Q: What does BEEF-vdW give for Sc4CSe2S (space group I-4m2, No. 119) (remark: doubtful: the cell and its end members may not have kept one structure)?
A: The mixing enthalpy with respect to I4/mmm Sc4CS3 and I4/mmm Sc4CSe3 is 9.038 meV/atom.